With rev-vdW-DF2, we obtain for Mo(acac)3* ⟶ Mo(acac)2* + acac* over Mo(110) at an acac precoverage of 1.1 nm⁻² (1.75 nm² cell, acac: acetylacetonate) (remark: this method missed its lab check on clean surfaces' barriers; the barrier may be far too high, as the path may not begin at the reactant's lowest pose; the layer rearranges into a higher form than its reference, and a lower one may exist; close to its periodic image, so may depend on the cell's size; the search may have missed a lower arrangement of the layer; no saddle, and the path may rise further) an E_max(proposed path) − E(gas-phase reactant) of -5.54 eV.
Calculations on the decomposition of surface-bound O3 to surface-bound O2 and O on Ru(0001) with 2.9 coadsorbed PF3 per nm² (cell cross-section 1.02 nm^2) with optB88-vdW//rev-vdW-DF2 (remark: the same calculation in rev-vdW-DF2 missed its lab check on clean surfaces' barriers; no saddle was found on the path) yield an E_max(proposed path) − E(gas-phase reactant) of -0.13 eV.
With rev-vdW-DF2, we obtain for the splitting of surface-bound SiH3Cl into adsorbed SiH2Cl and one hydrogen adatom on the silicon-terminated (10-12) face of NbSi2 precovered with 9.1 chlorine atoms per square nanometer (cell cross-section 1.53 nm^2) (remark: this method missed its lab check on clean surfaces' barriers; the layer has a lower arrangement that the search missed; the surface itself rearranges; counts from the reactant's rearranged layer; the top may be too high, as its layer is in a higher form than the reactant's; the search may have missed a lower arrangement of the layer; may include a further rebuilding of the surface; the barrier may be far too high, as the top wasn't joined to the reactant; no saddle, as the path falls straight to the products) an E_max(proposed path) − E(gas-phase reactant) of 0.36 eV.
With RPBE//rev-vdW-DF2, we obtain for the elementary step O3* → O2* + O* on O-covered Rh(211) with 7.5 preadsorbed O atoms per nm² (cell cross-section 1.07 nm^2) (remark: the layer rearranges into a higher form than its reference, and a lower one may exist; any barrier to entering the layer is left out; no saddle, as the path falls straight to the products) an E_max(proposed path) − E(gas-phase reactant) of -0.87 eV.
With r2SCAN+rVV10//rev-vdW-DF2, we obtain for the reaction AlCl3* → AlCl2* + Cl* on Al-terminated Al3Ta(110) precovered with 8.6 Cl per nm² (cell cross-section 1.4 nm^2) (remark: the same calculation in rev-vdW-DF2 missed its lab check on clean surfaces' barriers; the layer has a lower arrangement that the search missed; the barrier may be far too high, as the path may not begin at the reactant's lowest pose; the surface itself rearranges; may include a further rebuilding of the surface; no saddle, and the path may rise further) an E_max(proposed path) − E(gas-phase reactant) of 0.96 eV.